Computed values

At the PW91 level, the (11-20) surface of ordered Cd0.5Hg0.5Se (P3m1) (film 4.3 angstroms in thickness) (remark: doubtful: it includes the strain energy of another functional's geometry) shows an E_surf of 0.23 J m-2.
According to SevenNet-0 (machine-learned potential), the (010) surface of TiVO4 (Cmmm) (film 9.8 angstroms in thickness) has an E_surf of 0.49 J m-2.
At the PET-OMAD-S (machine-learned potential) level, the (110) surface of zinc-blende InN (film 14.1 angstroms in thickness) shows an E_surf of 1.45 J m-2.
At the DFT-PBEsol level, the (100) surface of ε-Au3In (film 7.1 angstroms in thickness) shows an E_surf of 0.84 J m-2.
According to PBE+D3(BJ), the (11-20) surface of ordered GaAs0.5Sb0.5 (P3m1) (film 4.2 angstroms in thickness) (remark: doubtful: it includes the strain energy of another functional's geometry) has an E_surf of 0.55 J m-2.
According to PET-MAD-S 1.6+D3(BJ) (machine-learned potential), the (110) surface of LaSO (Cmce) (film 10.9 angstroms in thickness) has an E_surf of 1.16 J m-2.
At the vdW-DF2 level, the (11-20) surface of Zn2STe (P3m1) (8.1 Å film) shows an E_surf of 0.25 J m-2.
At the DFT (LDA) level, the (11-20) surface of InAlNSb (P3m1) (film 3.9 angstroms in thickness) (remark: doubtful: it includes the strain energy of another functional's geometry) shows an E_surf of 0.32 J m-2.
According to DFT-PBEsol, the (010) surface of orthorhombic ZnGeN2 (film 16.2 angstroms in thickness) (remark: doubtful: it includes the strain energy of another functional's geometry) has an E_surf of 1.77 J m-2.
According to PBEsol+D3(BJ), the (10-11) surface of hcp Cu (P63/mmc) (7.9 Å film) (remark: doubtful: it includes the strain energy of another functional's geometry) has an E_surf of 2.56 J m-2. Measurements on Cu (Fm-3m) find a mean surface energy of 1.725 J/m² (crystal-vapour).
According to DFT-r2SCAN, the (10-10) surface of PdNi (R-3m) (film 6.1 angstroms in thickness) (remark: doubtful: it includes the strain energy of another functional's geometry) has an E_surf of 1.88 J m-2.
According to DFT-PBEsol, the (100) surface of Cs2S3 (Cmc2_1) (film 11.4 angstroms in thickness) has an E_surf of 0.19 J m-2.
At the DFT (LDA) level, the (100) surface of Cd2HgTe3 (I-4m2) (film 7.1 angstroms in thickness) (remark: doubtful: it includes the strain energy of another functional's geometry) shows an E_surf of 0.39 J m-2.
According to DFT-PBEsol, the (100) surface of Ga3As2Sb (I-4m2) (film 10.3 angstroms in thickness) has an E_surf of 0.63 J m-2.
At the DFT-PBEsol level, the (100) surface of InGa2As3 (Imm2) (film 8.1 angstroms in thickness) (remark: doubtful: it includes the strain energy of another functional's geometry) shows an E_surf of 0.61 J m-2.
According to DFT-PBEsol, the (110) surface of monoclinic GaAlO3 (film 8.7 angstroms in thickness) has an E_surf of 1.66 J m-2.
At the DFT-PBE level, the (110) surface of ordered Ba0.75Sr0.25 (Fm-3m) (film 3.4 angstroms in thickness) (remark: doubtful: it includes the strain energy of another functional's geometry) shows an E_surf of 0.37 J m-2.
According to DFT-PBEsol, the (111) surface of bcc Fe (Im-3m) (film 8.1 angstroms in thickness) has an E_surf of 3.19 J m-2. As measured, Fe (bcc, Im-3m) has a mean surface energy of 2.1 J/m².
According to DFT-PBE, the (001) surface of Pd4Se (P-42_1c) (film 11.3 angstroms in thickness) (remark: doubtful: it includes the strain energy of another functional's geometry) has an E_surf of 1.00 J m-2.
At the DFT-PBEsol level, the (10-10) surface of δ′-NbN (P63/mmc) (12.8 Å film) shows an E_surf of 2.59 J m-2.
At the DFT (LDA) level, the (11-20) surface of CdSnAs2 (R-3m) (4.0 Å film) (remark: doubtful: it includes the strain energy of another functional's geometry) shows an E_surf of 0.48 J m-2.
According to MACE-MPA-0 (machine-learned potential), the (100) surface of In2O3 (C2/m) (film 12.9 angstroms in thickness) has an E_surf of 0.51 J m-2.
According to SevenNet-l3i5 (machine-learned potential), the (100) surface of TiNiSi2 (Pmn2_1) (film 5.7 angstroms in thickness) has an E_surf of 1.30 J m-2.
At the DFT-r2SCAN level, the (100) surface of FePd2Ni4 (C2/m) (film 12.7 angstroms in thickness) (remark: doubtful: it includes the strain energy of another functional's geometry) shows an E_surf of 1.91 J m-2.